Q: What does BEEF-vdW give for Hf3Co3Ga (space group Cmcm)?
A: The D(E) averaged from about 0.4 eV below to about 0.4 eV above E_F is 0.825 states/eV per atom.

Q: What does rev-vdW-DF2 give for corundum-type titanium(III) oxide (space group R-3c)?
A: The D(E) averaged from about 0.4 eV below to about 0.4 eV above E_F is 0.609 states/eV per atom.

Q: What does r²SCAN+SOC give for a neutral Ag vacancy in AgSb3 (space group R-3m) (52-atom cell)?
A: The D(E) averaged from about 0.4 eV below to about 0.4 eV above E_F is 0.479 states/eV per atom.

Q: What does BEEF-vdW give for Hf3Zr3AlBi2 (space group P-62m)?
A: The D(E) averaged from about 0.4 eV below to about 0.4 eV above E_F is 0.456 states/eV per atom.

Q: What does PBEsol give for Si3C (space group P-3m1)?
A: The D(E) averaged from about 0.4 eV below to about 0.4 eV above E_F is 0.216 states/eV per atom.

Task: estimate the r²SCAN+D3(BJ) result for HfTi3Br10I2 (space group Cm) (remark: doubtful).
Answer: D(E) averaged from about 0.4 eV below to about 0.4 eV above E_F 0.335 states/eV per atom, spin polarization P close to the Fermi level 33.34 %, maximum atom-resolved spin moment 1.093 Bohr magnetons and ΔE_mix vs. Amm2 Ti2Br5I and Amm2 Hf2Br5I -28.24 meV per atom

Task: estimate the LDA result for Ca3Mg4 (space group P63/m).
Answer: D(E) averaged from about 0.4 eV below to about 0.4 eV above E_F 0.830 states/eV per atom

Task: estimate the AM05 result for Zr substituting for Hf in HfNi2Cu (space group I4/mmm) (1 in 8).
Answer: D(E) averaged from about 0.4 eV below to about 0.4 eV above E_F 0.415 states/eV per atom

Q: What does r2SCAN give for a substitutional molybdenum impurity at the hafnium site (13-fold site) in Hf6CoGa2 (space group P-62m) (5.56% Mo)?
A: The D(E) averaged from about 0.4 eV below to about 0.4 eV above E_F is 0.868 states/eV per atom.

Q: What does PBEsol give for a neutral platinum self-interstitial in La6IrCoPt2 (space group R3) (30-atom cell)?
A: The D(E) averaged from about 0.4 eV below to about 0.4 eV above E_F is 0.757 states/eV per atom.

Task: estimate the OFR2 result for neutral hydrogen in an interstitial position in ZrTa2Ir9 (space group P4/mmm) (24-atom cell).
Answer: D(E) averaged from about 0.4 eV below to about 0.4 eV above E_F 0.413 states/eV per atom

Task: estimate the PBEsol result for Sc3FeC3 (space group Cmcm).
Answer: D(E) averaged from about 0.4 eV below to about 0.4 eV above E_F 0.616 states/eV per atom, spin polarization P close to the Fermi level 0.31 % and maximum atom-resolved spin moment 0.277 Bohr magnetons